First-principles data

ZnTe (space group F-43m), Fe at an interstitial site by hybrid DFT (HSE06) (remark: a lower state may be missing; the guest may have taken a host atom's site; this method missed its lab check) => minimum stable charge state -1 e
alpha-quartz GeO2 (space group P3121), Pd on Ge's site by DD-RSH-CAM (remark: a further charge may be stable) => minimum stable charge state -4 e
rhombohedral BaTiO3, Zn incorporated on the Ba sublattice by r2SCAN with HSE06 band edges (remark: a further charge may be stable) => minimum stable charge state 0.00 e
MgZn7Se8 (space group F-43m), Ba incorporated on the Mg sublattice, ordered phase of the alloy by DD-RSH-CAM => minimum stable charge state 0.00 e